When a N_O center in ordered Hf0.5Zr0.5O2 (Pc, No. 7) (2Hf+1Zr-coordinated O site (mean 2.11 Å), net spin polarization 1 μB in the 0 charge state and 0 μB in the -1 charge state, -1 state taken in its metastable configuration) is calculated with DD-r2SCAN + one-dimensional multiphonon theory with HSE06 coupling (remark: one charge is never the lowest (negative U); the host also self-traps holes; from an extrapolated curve; other routes probably dominate; such values missed their lab check badly, and real capture can be far faster), the direct multiphonon-emission cross section for valence-band hole capture at 300 K, q = -1 is 4.3e-18 cm². When Vac_N–B_Si in beta-Si3N4 (3-fold Si-coordinated N site, mean distance 1.73 Å, total magnetic moment 1 μB for q = +1 and 0 μB for q = 0) is calculated with DD-r2SCAN + one-dimensional multiphonon theory with HSE06 coupling (remark: one charge is never the lowest (negative U); such values missed their lab check badly, and real capture can be far faster), the direct multiphonon-emission cross section for valence-band hole capture at 300 K, q = 0 is 7.7e-16 cm².